Computed values

Within HISS+SOC, HfVCN (P4/nmm, tetragonal) is found to have a calculated E<sub>g</sub> of 0.00 eV.
LaOsSi3 (I4mm) (-1% biaxial strain in the (001) plane) was studied in hybrid DFT (HSE06), where its calculated E<sub>g</sub> equals 0.00 eV.
Within DFT (LDA), Cu2CdGeSe2Te2 (Fmm2) is found to have a calculated E<sub>g</sub> of 0.00 eV.
Within HISS, GaNbO4 (I-4) (on the lattice of GaVO4) is found to have a calculated E<sub>g</sub> of 7.35 eV.
Experimentally, SiO2 (amorphous, fused silica) has a band gap of 9.0 eV (298 K). SiO2 (C2) was studied in r2SCAN+D4, where its calculated E<sub>g</sub> equals 6.53 eV.
VTaNb<sub>2</sub>C<sub>4</sub> (R-3m, rhombohedral) was studied in DFT (LDA), where its calculated E<sub>g</sub> equals 0.00 eV.
ZnTi<sub>4</sub> (I4/mmm, tetragonal) ((100) in-plane biaxial strain of +1.2%) was studied in DFT (r2SCAN), where its calculated E<sub>g</sub> equals 0.00 eV.
SbRhF<sub>6</sub> (R-3, rhombohedral) was studied in HISS, where its calculated E<sub>g</sub> equals 4.02 eV.